Task: estimate the r²SCAN result for LiTh2AlSi2 (P-6m2).
Answer: electrical resistivity of a square nanowire 8 nm wide at room temperature (r2SCAN) 44.5 micro-ohm cm

Q: What does r²SCAN give for RhPdBe2 (Fm-3m)?
A: The electrical resistivity of a square nanowire 8 nm wide at room temperature (r2SCAN) is 17.2 micro-ohm cm.

Q: What does r²SCAN give for LaPt5 (P6/mmm)?
A: The electrical resistivity of a square nanowire 8 nm wide at room temperature (r2SCAN) is 19.4 micro-ohm cm.

Q: What does r²SCAN give for ScTiAlB<sub>2</sub> (Amm2)?
A: The electrical resistivity of a square nanowire 8 nm wide at room temperature (r2SCAN) is 30.9 micro-ohm cm.

Task: estimate the r²SCAN result for merenskyite (PdTe<sub>2</sub>).
Answer: electrical resistivity of a square nanowire 8 nm wide at room temperature (r2SCAN) 39.9 micro-ohm cm

Q: What does r²SCAN give for LiRuAl<sub>2</sub> (Fm-3m)?
A: The electrical resistivity of a square nanowire 8 nm wide at room temperature (r2SCAN) is 23.5 micro-ohm cm.

Q: What does r²SCAN give for Pd<sub>5</sub>Hg<sub>3</sub> (Cmmm)?
A: The electrical resistivity of a square nanowire 8 nm wide at room temperature (r2SCAN) is 22.3 micro-ohm cm.

Task: estimate the r²SCAN result for KRh<sub>2</sub>Sb<sub>2</sub> (I4/mmm).
Answer: electrical resistivity of a square nanowire 8 nm wide at room temperature (r2SCAN) 44.7 micro-ohm cm

Task: estimate the r²SCAN result for ZrSiAs (P4/nmm).
Answer: electrical resistivity of a square nanowire 8 nm wide at room temperature (r2SCAN) 31.1 micro-ohm cm

Q: What does r²SCAN give for TaNbS (P4/nmm)?
A: The electrical resistivity of a square nanowire 8 nm wide at room temperature (r2SCAN) is 89.9 micro-ohm cm.

Task: estimate the r²SCAN result for SrRuPF (P4/nmm).
Answer: electrical resistivity of a square nanowire 8 nm wide at room temperature (r2SCAN) 35.3 micro-ohm cm

Q: What does r²SCAN give for SrPtAl<sub>4</sub>Si<sub>2</sub> (P4/mmm)?
A: The electrical resistivity of a square nanowire 8 nm wide at room temperature (r2SCAN) is 58.1 micro-ohm cm.

Task: estimate the r²SCAN result for ThCoAl (P-62m).
Answer: electrical resistivity of a square nanowire 8 nm wide at room temperature (r2SCAN) 38.4 micro-ohm cm

Task: estimate the r²SCAN result for Pt4ZnAlSi (P4/mmm).
Answer: electrical resistivity of a square nanowire 8 nm wide at room temperature (r2SCAN) 11.7 micro-ohm cm

Task: estimate the r²SCAN result for NaSrAg2As2 (P-3m1).
Answer: electrical resistivity of a square nanowire 8 nm wide at room temperature (r2SCAN) 31.6 micro-ohm cm

Q: What does r²SCAN give for GaAl<sub>2</sub> (R-3m)?
A: The electrical resistivity of a square nanowire 8 nm wide at room temperature (r2SCAN) is 10.1 micro-ohm cm.

Q: What does r²SCAN give for MgNiZnSi (P63mc)?
A: The electrical resistivity of a square nanowire 8 nm wide at room temperature (r2SCAN) is 20.4 micro-ohm cm.

Task: estimate the r²SCAN result for Ti<sub>2</sub>CuAl<sub>5</sub> (P4/mmm).
Answer: electrical resistivity of a square nanowire 8 nm wide at room temperature (r2SCAN) 20.5 micro-ohm cm and electronic thermal conductivity at room temperature 87 W/(m K)

Q: What does r²SCAN give for NbMo<sub>2</sub> (I4/mmm)?
A: The electrical resistivity of a square nanowire 8 nm wide at room temperature (r2SCAN) is 15.7 micro-ohm cm.

Q: What does r²SCAN give for ScMgPdAl (F-43m)?
A: The electrical resistivity of a square nanowire 8 nm wide at room temperature (r2SCAN) is 74.7 micro-ohm cm.

Task: estimate the r²SCAN result for La<sub>2</sub>C<sub>2</sub>I (C2/c).
Answer: electrical resistivity of a square nanowire 8 nm wide at room temperature (r2SCAN) 42.6 micro-ohm cm

Q: What does r²SCAN give for CaZnSi (P-6m2)?
A: The electrical resistivity of a square nanowire 8 nm wide at room temperature (r2SCAN) is 48.9 micro-ohm cm.

Q: What does r²SCAN give for Heusler LuPd<sub>2</sub>Sn?
A: The electrical resistivity of a square nanowire 8 nm wide at room temperature (r2SCAN) is 59.7 micro-ohm cm.

Q: What does r²SCAN give for Li3B2 (P63/mmc)?
A: The electrical resistivity of a square nanowire 8 nm wide at room temperature (r2SCAN) is 20.6 micro-ohm cm.